Calculated properties

MnAg$_{2}$Au$_{2}$ [C2/m]
functional: DFT-r2SCAN
V/N: 17.0 Å³ per atom

Na$_{2}$Li$_{2}$AgCl$_{5}$ (010) [Immm]
functional: DFT-r2SCAN
surface energy γ: 0.19 J/m²

Ba$_{2}$SmMgN$_{3}$ [C2/m]
functional: DFT-r2SCAN
heat of formation: -0.94 eV per atom

NiAs-type vanadium monosulfide, spin-paired calculation
functional: DFT-r2SCAN
theoretical bandgap energy: 0.00 eV

Li4Ca18Ni5Pd9N9 [Pmmm]
functional: DFT-r2SCAN
heat of formation: -0.70 eV per atom

Mo$_{4}$Ir$_{5}$Ge [P4/mmm]
functional: DFT-r2SCAN
crystallographic density D$_{x}$: 15.35 g/cc
E$_{compound}$ − E$_{competing}$ phases: 355 meV per atom
crystal binding energy relative to isolated atoms: 6.19 eV per atom
density of states at the Fermi level: 0.62 per eV per atom

RhSCl [R-3m]
functional: AMSET (on r2SCAN's bands)
electron mobility in the cell: 24.3 cm²/(V s)
hole mobility (μ$_{h}$) of the cell's absorber: 6.1 cm²/(V s)

GaNb$_{3}$N$_{6}$ [Ia-3]
functional: DFT-r2SCAN
total magnetic moment per atom: 0.00 μB per atom

NaAgPdSe$_{2}$ [Cmc2$_{1}$]
functional: r2SCAN+rVV10
heat of formation: -0.57 eV per atom

ordered Mg$_{0.125}$Zn$_{0.875}$Co$_{2}$S$_{4}$ [P-43m]
functional: DFT-r2SCAN
crystallographic density D$_{x}$: 4.59 g/cc
E$_{compound}$ − E$_{competing}$ phases: 14 meV per atom
crystal binding energy relative to isolated atoms: 3.91 eV per atom

LuAl$_{3}$C$_{3}$ [R-3]
functional: DFT-HSE06
Young's modulus calculated with HSE06: 292 GPa
G-modulus: 123.6 GPa
bulk modulus calculated with the HSE06 hybrid functional: 153 GPa

LiBa$_{4}$MnWTeO$_{12}$ [P-3m1]
functional: r2SCAN+U
crystallographic density D$_{x}$: 6.57 g/cc
E$_{compound}$ − E$_{competing}$ phases: 4 meV per atom

Sr$_{3}$RuO$_{5}$ [C2/c]
functional: DFT-r2SCAN
largest site-resolved magnetic moment: 1.16 μ_B
saturation magnetisation μ_0M_s: 0.00 T
ferromagnetic stabilization energy relative to the lowest competing magnetic order: -25 meV per magnetic atom

InIrO [R-3]
functional: DFT-r2SCAN
crystallographic density D$_{x}$: 11.94 g/cc
E$_{compound}$ − E$_{competing}$ phases: 100 meV per atom
crystal binding energy relative to isolated atoms: 5.10 eV per atom
density of states at the Fermi level: 0.37 per eV per atom

Co$_{2}$NiIr$_{3}$ [P-62m]
functional: DFT-r2SCAN
heat of formation: 0.01 eV per atom

PrZn$_{3}$WN$_{5}$ [Ima2]
functional: DFT-r2SCAN
V/N: 13.2 Å³ per atom

ScAlSiO$_{5}$ [P-1]
functional: r2SCAN+rVV10
theoretical bandgap energy: 5.18 eV

Ni$_{3}$In$_{2}$ [P6$_{3}$/mmc], spin-paired calculation
functional: r2SCAN+rVV10
crystallographic density D$_{x}$: 9.06 g/cc
crystal binding energy relative to isolated atoms: 4.16 eV per atom
density of states at the Fermi level: 0.285 per eV per atom

ScMnInBi3 [P63mc]
functional: r2SCAN+rVV10
V/N: 27.2 Å³ per atom

BiSbO$_{2}$Se [I4mm]
functional: r2SCAN+rVV10
V/N: 18.1 Å³ per atom

Cr3Be3C [Fd-3m]
functional: DFT-r2SCAN
largest site-resolved magnetic moment: 1.64 μ_B
saturation magnetisation μ_0M_s: 0.00 T
magnitude of the spin polarization at the Fermi level: 0.00 %
ferromagnetic stabilization energy relative to the lowest competing magnetic order: -64 meV per magnetic atom

SrBi$_{2}$NiSe$_{5}$ [Pnma]
functional: DFT-r2SCAN
crystallographic density D$_{x}$: 6.71 g/cc
E$_{compound}$ − E$_{competing}$ phases: 61 meV per atom
crystal binding energy relative to isolated atoms: 3.41 eV per atom

Rb$_{2}$Ba$_{5}$MgFe$_{4}$W$_{2}$O$_{19}$ [P6$_{3}$mc]
functional: r2SCANh
V/N: 14.6 Å³ per atom

Zn$_{3}$In$_{2}$N$_{4}$ [R3m]
functional: DFT-r2SCAN
theoretical bandgap energy: 0.00 eV